Calculated properties

One CO molecule in amorphous SiO2 of ordinary density, built by bond switching (at one cell's lowest site, centred 3.27 Å from the nearest atom of the undisturbed glass, closest contact C to O 3.09 Å) was studied in PBE0-D3(BJ) on r2SCAN+rVV10 geometries (remark: not checked against measurements; the glass is a bond-switching model), where its E(host + dissolved gas) − E(host) − E(free gas) equals -0.34 eV.